Simulation summary

Within DFT-PBEsol, CrMo3C2N2 in P-6m2 is found to have a lattice constant a of 2.824 Å and a lattice constant c of 11.04 Å.
VCrMo2N4 in P-3m1 was studied in DFT-PBE (remark: doubtful), where its lattice constant a equals 2.805 Å, its lattice constant c equals 10.88 Å, its density equals 7.853 g/cm³, its mean distance to the nearest neighbour equals 2.086 Å and its shortest distance between two atoms equals 2.047 Å.
Within PBE+D3(BJ), a 2D form of YLuCl6 in C2, No. 5 (4L) is found to have a cleavage energy of 0.17 J/m².
When bulk CsI (Pm-3m) is measured, the band gap is 6.4 eV (host lattice of activated phosphor). a (110)-oriented NaCl-type cesium iodide surface (8.1 Å thin film) was studied in DFT-PBEsol, where its calculated smallest direct gap equals 3.324 eV.
a (010)-oriented Si4C3Ge surface in Cm, No. 8 (6.4 Å thin film) was studied in DFT-r2SCAN, where its calculated band gap equals 0.81 eV.
AuCu3-type ScIn3 in Pm-3m was studied in revPBE (remark: doubtful: it includes the strain energy of another functional's geometry), where its formation energy equals -0.27 eV per atom.
ordered Mg0.25Cd0.5Hg0.25Se in Cm, No. 8 was studied in DFT-PBEsol, where its volume equals 27.9 Å³ per atom.
Within HSE06@PBE, ZnCdC2O6 in R-3 is found to have a calculated band gap of 4.93 eV.